amorphous indium gallium zinc oxide with an atomic ratio of In:Ga:Zn = 3:1:1, In atom (bonded to 5 O; to 6 O without the defect; 3.86 Å from the defect) at an O vacancy (charge 0; the missing O was bonded to 3 In and 1 Ga; nearest metals Ga at 1.6 Å, In at 1.8 Å, In at 2.4 Å, In at 2.7 Å and In at 3.4 Å); r2SCAN (remark: not checked against measurements; a learned potential made the glass; with the core hole its sign may differ); initial-state In 1s binding-energy shift (relative to its element's mean in the defect-free film) 0.21 eV; initial-state In 1s binding-energy shift (relative to the same atom without the defect) -0.01 eV
amorphous indium gallium zinc oxide with an atomic ratio of In:Ga:Zn = 1:1:2, In atom (bonded to 5 O; 3.66 Å from the defect) at interstitial H (charge +1; as a hydroxyl; nearest metals Ga at 2.3 Å, Zn at 2.4 Å, Zn at 2.5 Å, Zn at 2.6 Å and In at 3.1 Å); r2SCAN (remark: not checked against measurements; a learned potential made the glass; without the cell's charged background, about 0.2 eV higher per unit of positive charge; with the core hole its sign may differ); initial-state In 1s binding-energy shift (relative to its element's mean in the defect-free film) 0.05 eV; initial-state In 1s binding-energy shift (relative to the same atom without the defect) 0.13 eV